Crystal & Case & Method & Remark & Result \\
\hline
β-Si$_{3}$N$_{4}$(0001) with F and NH coverages of 6.0 and 6.0 nm⁻² & etch step (*N)2SiF2 + CHF3(g) → (*N)SiF3 + *N(CHF2) (CHF3 breaking the Si-N back bond; once the site has reacted with 1 HF; the site also has a dative bond to *NH2), in-plane cell area of 1.50 nm² & r2SCAN+rVV10 & charges from the smooth valence density & net atomic charge of the reacting Si in the TS from Bader analysis 3.22 e; net atomic charge of the reacting N in the TS from Bader analysis -2.10 e; net atomic charge of the reacting C in the TS from Bader analysis 1.57 e; net atomic charge of the reacting F in the TS from Bader analysis -0.82 e \\
hydroxylated monoclinic ZrO$_{2}$($\bar{1}$11) with 2.3 terminal OH, 2.3 bridging OH and 2.3 H$_{2}$O per nm² & reaction O-H* + SiH2(NEt2)2 → O-SiH2(NEt2)* + HNEt2 (first ligand exchange), surface supercell of 1.33 nm² & r2SCAN+rVV10 & the saddle covers only part of the step & QTAIM (Bader) charge of the reacting Si atom at the transition state 3.01 e; QTAIM (Bader) charge of the reacting N atom at the transition state -1.10 e \\